Compound & Case & Method & Remark & Result \\
\hline
Cu 3-atom cluster supported on TiN(111) with a complete O layer occupying the next layer of N sites & lowest heaped or upright form & r2SCAN+rVV10 & an idealized termination & r_min(Cu-Cu) within the cluster 2.28 Å; distance to the nearest surface O atom 1.87 Å; Bader charge transfer from the cluster to the support (positive when the cluster loses electrons) 0.83 e; Σm_Hirshfeld over the cluster atoms (spin only) 0.0 μ_B; adhesion energy relative to the free cluster frozen in its supported geometry (positive = bound) 3.53 eV \\
amorphous Al₂O₃ surface bearing 7.2 OH groups per nm² & reaction [C2H3O2]* + MoOF4 → F* + [C2H3O2]MoOF3* at a full inhibitor layer of acetic acid (bound by AcOH + OH* → C2H3O2* + H2O; 5.4 per nm²), less one molecule per cell,, 1.11 nm² cell & r2SCAN+rVV10 & an unconfirmed saddle; one patch of a glass that a learned potential made; the reference layer relaxed to a lower form; the slab has a lower form & q_Bader of the reacting Al atom at the transition state 2.60 e; q_Bader of the reacting O atom at the transition state -1.33 e; q_Bader of the reacting Mo atom at the transition state 3.00 e; q_Bader of the reacting F atom at the transition state -0.63 e \\
α-PbO₂-type polymorph of TiO₂ with 1 substitutional Pb (Ti site) and 1 O vacancy per 16 TiO₂ units & lowest arrangement found, stress-free, space group P1 & r2SCAN+rVV10 & not checked against measurements; the α-PbO2-type cell is partly reconstructed; the α-PbO2-type cell's phonons weren't tested & shortest lattice parameter 4.553 Å; intermediate unit-cell dimension 4.924 Å; maximum lattice parameter 5.508 Å; V_cell/Z 30.87 Å^3; maximum ionic displacement relative to the ideal sites 0.68 Å \\
pristine Ge(100) with tilted dimers in a p(2×2) arrangement & reaction SiH2Cl2 → SiH2Cl* + Cl*, 1.28 nm² cell, gas at 10 Pa & transition-state theory on rev-vdW-DF2//r2SCAN+rVV10 & this method missed its lab check on sticking probabilities; a by-product's leaving isn't counted; a lower path may exist; the product can fall back, so it assumes a further step that takes 1 s & log10 of the net rate per site in s⁻¹ at 150 °C, ignoring competing reactions 0.2; log10 of the net rate per site in s⁻¹ at 250 °C, ignoring competing reactions -1.5; log10 of the net rate per site in s⁻¹ at 350 °C, ignoring competing reactions -3.1; log10 of the net rate per site in s⁻¹ at 450 °C, ignoring competing reactions -4.3 \\